Simulation summary

pristine W(110), surface W atom (bonded to 10 W, and to O of the adsorbate; 0.1 Å above the adsorbate-free surface's top heavy atom; one of 2 alike) beside intact adsorbed CoCp(CO)2, adsorbed at an areal density of 0.88/nm² / PBEsol ΔSCF on r²SCAN+rVV10 geometries (remark: its lab check passed, but had no case like this; at best metastable, as a reacted form is lower) / W 4f7/2 binding energy (referenced to the Fermi level, calibrated to one measured line) 31.39 eV / W 4f7/2 CLS relative to the substrate component 0.00 eV